First-principles data

| formula | system | functional | remark | result |
|---|---|---|---|---|
| H-covered 4H-SiC(000-1) with one adatom bound to each topmost C | etch step (*Si)3CH + HCl(g) → (*Si)3CCl + H2(g) (HCl replacing H), computational cell spanning 0.98 nm² in the surface plane | HSE06-D3(BJ)//r²SCAN+rVV10 | on the hexagonally stacked one of this polytype's two terraces | vacuum-referenced energy of the slab's lowest unoccupied state after reaction and desorption of any volatile product -1.49 eV |
| β-Si3N4(0001) slab with 6.0 NH2 and 6.0 NH surface sites per nm² | reaction N-H* + B(NMe2)3 → N-B(NMe2)2* + HNMe2 (first ligand exchange), calculated in a cell of 1.50 square nanometers | HSE06-D3(BJ)//r²SCAN+rVV10 | - | E_LUMO − E_vac of the slab after reaction, with any gaseous byproduct removed -0.80 eV |
| dehydroxylated α-quartz SiO2(0001) with siloxane bridges | etch step (*O)SiF3 + Cl2(g) → *OCl + SiClF3(g) (Cl2 breaking the last Si-O back bond; once the site has reacted with 3 HF), computational cell spanning 1.44 nm² in the surface plane | r²SCAN+rVV10 | one edge is a state of the slab's back | vacuum-referenced energy of the slab's lowest unoccupied state after reaction and desorption of any volatile product -3.67 eV |
| H-terminated Si(100)-(2×1) with one H per dimer atom | reaction Si-H* + SiH2(NHtBu)2 → Si-NHtBu* + SiH3(NHtBu) (ligand's swap with surface hydrogen), calculated in a cell of 1.18 square nanometers | HSE06-D3(BJ)//r²SCAN+rVV10 | its k-points omit Γ, so the gap may be too wide | E_LUMO − E_vac of the slab after reaction, with any gaseous byproduct removed -3.01 eV |